We ran RPBE//r2SCAN+rVV10 on the reaction O-La(C5H5)2* + H2O → O-La(C5H5)(OH)* + CpH (co-reactant's ligand exchange; following O-H* + LaCp3 → O-La(C5H5)2* + CpH; the grafted La is bonded to two O and two OH of the surface) on α-cristobalite SiO2(101) with 4.9 single silanols per nm² (1.63 nm² cell) (remark: not checked against measurements) and found that its adsorption energy prior to reaction (negative values indicate binding) is -0.38 eV, its net energy change from isolated reactants to isolated products is -0.24 eV, its reaction energy ΔE from non-interacting reactants to adsorbed products, desorption not included is 0.00 eV and its E_des of the gas-phase product is -0.24 eV.